First-principles data

Task: estimate the r2SCAN's bands fitted to HSE06's (with spin-orbit coupling) result for ZnGeAsP (I212121) (temperature: 900, bands: hse06, doping: 19).
Answer: band gap of the bands used, in HSE06 with spin-orbit coupling, negative for an overlap 1.62 eV

Task: estimate the r2SCAN's bands fitted to HSE06's (with spin-orbit coupling) result for chalcopyrite CdSnP2 (temperature: 600, bands: hse06, doping: 21).
Answer: band gap of the bands used, in HSE06 with spin-orbit coupling, negative for an overlap 1.18 eV

Q: What does r2SCAN's bands fitted to HSE06's (with spin-orbit coupling) give for BaSr2AlO4F (I4/mcm) (temperature: 600, bands: hse06, doping: 19)?
A: The band gap of the bands used, in HSE06 with spin-orbit coupling, negative for an overlap is 6.12 eV.

Q: What does r2SCAN's bands fitted to HSE06's (with spin-orbit coupling) give for HgBeTe2 (I-42d) (temperature: 300, bands: hse06, doping: 18)?
A: The band gap of the bands used, in HSE06 with spin-orbit coupling, negative for an overlap is 1.56 eV.

Q: What does r2SCAN's bands fitted to HSE06's (with spin-orbit coupling) give for Cd4ZnS5 (R3m)?
A: The band gap of the bands used, in HSE06 with spin-orbit coupling, negative for an overlap is 2.18 eV.